cubic BN, hydrogen in an interstitial position (H_i), charge -1, C3v symmetry, local vibrational mode: the 2nd highest of 2, a bend or wag of H across its bond to B, 2-fold degenerate; r²SCAN; isotope shift of the harmonic wavenumber (D in place of the defect's H): -511.7 cm-1; harmonic H/D wavenumber ratio (D in place of the defect's H): 1.362
a-Si:H supercell of composition H12Si108 (hydrogen atomic fraction 10%), one HF molecule, at rest in the lowest-energy site of one cell, centered 2.64 Å from the nearest atom of the pristine glass, shortest contact H–Si 2.40 Å; r2SCAN+rVV10 (remark: a learned potential made the glass; for the intact gas, which may also react with the glass); harmonic wavenumber of the guest with the glass held still (highest mode): 3410 cm-1; harmonic wavenumber of the guest with the glass held still (2nd highest mode): 510 cm-1; harmonic wavenumber of the guest with the glass held still (3rd highest mode): 480 cm-1; harmonic wavenumber of the guest with the glass held still (4th highest mode): 120 cm-1; harmonic wavenumber of the guest with the glass held still (5th highest mode): 90 cm-1; harmonic wavenumber of the guest with the glass held still (6th highest mode): 90 cm-1
wurtzite GaN in P6_3mc, nitrogen-on-gallium antisite (NGa), ground-state configuration in each charge state; DD-r2SCAN (remark: not checked against measurements); relaxation volume (charge 0): -6.0 Å³; slope of the formation energy with tensile biaxial strain in the (001) plane (charge 0): 346 meV/%; slope of the formation energy with tensile strain under uniaxial stress along [100] (charge 0): 117 meV/%
S at the coincidence interface of Rh(111) with TiN(001), one solute atom per 1.00 nm², matched at 16:11 surface cells, rotated by 4.3°, TiN strained by 2.4% and -0.8%; PBEsol (remark: not checked against measurements; an idealized interface, with no sites tried inside the TiN); segregation energy from a substitutional site in bulk Rh (negative if bound) (most stable site): -1.37 eV
isolated Mo adatom on Co(0001) with 25% Sn in the top layer; RPBE (remark: the added element's arrangement is assumed); distance to the nearest Co atom (at the easiest hop's saddle): 2.12 Å; height above the clean surface's outermost atom (at the easiest hop's saddle): 0.91 Å; Bader charge (at the easiest hop's saddle): 0.29 e; magnitude of its Hirshfeld spin moment (at the easiest hop's saddle): 1.23 μB
amorphous In-Ga oxide (In:Ga = 1:2), O atom (bonded to 3 Ga; 2.50 Å from the defect) at an O vacancy holding one H (charge -1; as H on metal; the missing O was bonded to 2 In and 1 Ga; nearest metals Ga at 1.5 Å, In at 2.0 Å, In at 2.4 Å, Ga at 3.0 Å and Ga at 3.4 Å); r²SCAN (remark: not checked against measurements; a learned potential made the glass; metals trap two of the electrons, and in HSE06 such forms are almost never as stable as charge +1; without the cell's charged background, about 0.2 eV higher per unit of positive charge; with the core hole its sign may differ); initial-state O 1s binding-energy shift (relative to its element's mean in the defect-free film): -0.07 eV; initial-state O 1s binding-energy shift (relative to the same atom without the defect): -0.23 eV
HfZrO4 in Cmmm, Sb on Zr's site; r2SCAN with HSE06 band edges (remark: such peaks were too low in GaN; this method missed its lab check on levels); emission peak if radiative (hole capture at charge -1): 1.88 eV
InGaZnO4 quenched into the amorphous state at 3 K ps⁻¹, Zn atom (neighbours O at 1.91, 1.96 and 2.00 Å; H at 1.64 Å; nearest metal Zn at 2.56 Å; 1.64 Å from the defect) at interstitial H (charge -1; as H on metal; nearest metals Zn at 1.6 Å, Zn at 1.8 Å, Ga at 2.8 Å, Ga at 3.0 Å and In at 3.1 Å); LAK ΔSCF on r2SCAN geometries (remark: not checked against measurements; a learned potential made the glass; usually not the lowest form at this charge; without the cell's charged background, about 0.2 eV higher per unit of positive charge); core-level Zn 2p binding-energy shift (relative to its element's mean in the defect-free film): 0.06 eV
a stack of HfO2/SiO2 on Si0.5Ge0.5(001) strained to Si, interface 3, the second interface of SiO2 with HfO2; r²SCAN (remark: one small model of the interface; the alloy is an ordered stand-in; the same calculation in HSE06 missed its lab check); valence band offset (VBM of amorphous SiO2 less that of amorphous HfO2): -0.55 eV; conduction band offset (CBM of amorphous HfO2 less that of amorphous SiO2): -1.37 eV
hydroxylated α-Al2O3(0001) (15.3 bridging OH/nm²), surface O atom (bonded to H and Al, and to B of the adsorbate; donating 2 H bonds to O; 0.5 Å above the adsorbate-free surface's top heavy atom) beside intact adsorbed BCl3, surface coverage 0.73 nm⁻²; r2SCAN+rVV10 (remark: a bond of the surface opens); bond length O-H: 1.00 Å; bond length O-Al: 2.03 Å; bond length O-B (to the adsorbate): 1.47 Å; shortest hydrogen-bond length from H to its acceptor (donated to O): 1.74 Å
amorphous In-Ga-Zn oxide (In:Ga:Zn = 1:1:2), In atom (neighbours O at 2.07, 2.13, 2.14, 2.18 and 2.21 Å; nearest metal In at 3.05 Å; 4.52 Å from the defect) at an O vacancy (charge +1; the missing O was bonded to 2 In and 2 Zn; nearest metals Zn at 2.0 Å, In at 2.1 Å, In at 2.3 Å, Zn at 2.4 Å and In at 3.2 Å); HSE06 on r2SCAN geometries (remark: not checked against measurements; a learned potential made the glass; this method's Ga and In couplings were 30 to 70% too small in two measured radicals; the isotropic part lacks core polarization; this form is never the stable one in HSE06); isotropic ¹¹⁵In hyperfine coupling: 109 MHz; principal ¹¹⁵In hyperfine value (smallest in size): 106 MHz; principal ¹¹⁵In hyperfine value (middle in size): 107 MHz; principal ¹¹⁵In hyperfine value (largest in size): 113 MHz
clean Pt(111), tricarbonyl(trimethylenemethane)ruthenium adsorbed on a full inhibitor layer of butanethiol (bound by BuSH → C4H9S* + ½ H2; 5.4 per nm²), less one molecule per cell,, 1.67 nm² supercell, gas pressure 10 Pa; transition-state theory on rev-vdW-DF2//r2SCAN+rVV10 (remark: not checked against measurements; with estimated vibrations); log10 of the equilibrium fractional coverage by the intact molecule, ignoring reactions (250 °C): -9.5
zinc-blende InP, complex of a missing indium atom and hydrogen in an interstitial position (V_In–H_i), charge -2, atom: P with 3 In at 2.52 to 2.53 Å, 2.2 Å from the defect; r2SCAN ΔSCF (remark: such values missed their lab check, which had only other elements; one k-point can split like atoms by about 0.3 eV); core-level P 2p binding-energy shift (relative to the perfect crystal): -1.02 eV; initial-state part of the P 2p shift (relative to the perfect crystal): -1.01 eV; final-state (screening) part of the P 2p shift (relative to the perfect crystal): -0.01 eV
alpha-AlF3, tantalum on the aluminum site (TaAl), μi = μi(pure element) for every species; HSE06 (remark: a hybrid suits this metal reservoir poorly; not checked against measurements); formation energy with Fermi level at valence band top (charge -2): 24.73 eV
Si-I, complex of iron in an interstitial position and hydrogen in an interstitial position (Fe_i–H_i), charge +1, spin 1, about Cs symmetry, nucleus: Si with 4 Si at 2.35 to 2.38 Å and 1 Fe at 2.83 Å, 2.83 Å from the atom with the most spin, mean of 2 alike; HSE06 (remark: the isotropic part lacks core polarization); isotropic ²⁹Si hyperfine coupling a: -8.57 MHz; axial ²⁹Si hyperfine coupling b (A∥ = a + 2b): -0.73 MHz
pristine (001) facet of C54-type TiSi2, O atom (in O4Ru; bonded to Ru, and to Si and Ti of the surface; one of 4 alike) of reacted RuO4 (split into O3Ru (on Si and Ti) and O (on Si and Ti)), surface coverage 0.64 nm⁻²; r2SCAN ΔSCF on r2SCAN+rVV10 geometries (remark: its lab check passed, but had no case like this; the thin slab distorts; the surface is metastable, as it has a lower form; other products may be lower); core-level O 1s binding energy (from the Fermi level, calibrated to one measured line): 530.46 eV
CH3NH2 adsorbed on the Cu (111) facet; r2SCAN+rVV10//rev-vdW-DF2 (remark: the same calculation in rev-vdW-DF2 missed its lab check); adsorption energy (negative if bound): -1.00 eV; formation energy (against CH4(g), NH3(g) and H2(g)): 0.14 eV
gaseous GeHMeCl, name: chlorohydrido(methyl)germanium; ωB97M-V without VV10//ωB97X-D3(BJ) (remark: not checked against measurements); mean static electronic polarizability: 9.20 Å³
a-InGaZnO (In:Ga:Zn = 2:3:1), O atom (bonded to 1 In, 1 Ga and 1 Zn; to 1 In, 2 Ga and 1 Zn without the defect; 3.50 Å from the defect) at interstitial H (charge -1; as a hydroxyl; nearest metals Ga at 2.5 Å, Ga at 2.6 Å, Ga at 2.6 Å, In at 2.9 Å and In at 2.9 Å); r²SCAN (remark: not checked against measurements; a learned potential made the glass; it may ionize in a larger cell; metals trap two of the electrons, and in HSE06 such forms are almost never as stable as charge +1; without the cell's charged background, about 0.2 eV higher per unit of positive charge; with the core hole its sign may differ); initial-state O 1s binding-energy shift (relative to its element's mean in the defect-free film): -0.07 eV; initial-state O 1s binding-energy shift (relative to the same atom without the defect): -0.46 eV
reaction Ru(C2H5)Cp(CO)2* → Ru(cyclo[CCHCHCHCH])(C2H5)(CO)2* + H* on Ru(0001) precovered with 10.1 O per nm², cell cross-section 1.59 nm^2; harmonic transition-state theory on rev-vdW-DF2 (remark: this method missed its lab check on clean surfaces' barriers; may be too fast, as any rise to the separated fragments isn't counted); log10 of the forward rate constant in s⁻¹ (200 °C): 4.4; log10 of the forward rate constant in s⁻¹ (300 °C): 6.2; log10 of the forward rate constant in s⁻¹ (400 °C): 7.5
the reaction CNH* → CN* + H* on Mo(111); rev-vdW-DF2; N-H distance in the transition state (breaking bond): 1.32 Å; magnitude of the transition state's imaginary frequency (rigid slab): 1243 cm-1; net Bader charge on the adsorbate in the transition state: -1.56 e; zero-point correction to the forward barrier: -0.17 eV
the gas-phase ligand exchange ScCl3 + SiH2I2 → ScCl2I + SiH2ClI; transition-state theory with Eckart tunneling on PBE0-D3(BJ)//ωB97X-D3(BJ) (remark: not checked against measurements); log10 of the rate constant in cm³ molecule⁻¹ s⁻¹ (100 °C, high-pressure limit): -15.9; log10 of the rate constant in cm³ molecule⁻¹ s⁻¹ (200 °C, high-pressure limit): -15.7; log10 of the rate constant in cm³ molecule⁻¹ s⁻¹ (300 °C, high-pressure limit): -15.6; log10 of the rate constant in cm³ molecule⁻¹ s⁻¹ (400 °C, high-pressure limit): -15.5
AlN in P63mc, wurtzite structure, in shear on (10-10) along [-12-10], other stresses relaxed; HSE06 on r2SCAN geometries (remark: the same calculation in r2SCAN missed its lab check); ideal shear strength (estimated at r2SCAN's peak strain): 19.3 GPa
gas-phase reaction CuCp2 → CuCp + Cp; PBE0-D3(BJ) (remark: not checked against measurements); bond dissociation enthalpy at 298 K: 205.8 kJ/mol; reaction entropy at 298 K and 1 bar: 156 J/(mol K)